orthorhombic ZrSc3Sb4 (Cmmm) was studied in r²SCAN+rVV10, where its states at the Fermi level per eV per atom of its element (Sc 3d) equals 0.36, its states at the Fermi level per eV per atom of its element (Zr 4d) equals 0.81, its states at the Fermi level per eV per atom of its element (Sb 5s) equals 0.003 and its states at the Fermi level per eV per atom of its element (Sb 5p) equals 0.093.

triclinic CaFe2Se4O12 (P1) was studied in r²SCAN+U, where its net magnetic moment equals 0.00 μB per atom.